Simulation summary

With r²SCAN+U, scaled to measurement, we obtain for ilmenite-type ZnSiO3 (space group R-3) a Mn²⁺ emission energy (r2SCAN+U) of 1.88 eV.
With hybrid DFT (HSE06), we obtain for half-Heusler TiPdSn (space group F-43m) a calculated lowest direct bandgap of 1.64 eV and a calculated electronic band gap E_g with SOC included of 0.71 eV.